* Pd_3 supported on CH3-passivated Si(111), every top-layer Si atom capped by a single CH3, lowest-energy structure found, unreacted with the surface: r2SCAN+rVV10 (remark: this method missed its lab check; may include a change of the surface itself; an atom lies within the surface; includes the cost of raising sunken adatoms to the surface; a much lower form may have been missed; rests on an intact structure that is metastable against reacting with the surface) energy to remove one atom from the cluster as an isolated adatom -1.39 eV